Calculated properties

β-silicon carbide, Cd_C, defect charge of +4
functional: DFT-PBEsol
remark: from a small supercell, whose images affect the defect strongly
d(Cd–Si) for the 4 closest Si atoms: 2.40 Å
force constant k of the Cd–Si stretch (4 nearest Si atoms): 8.8 eV/Å²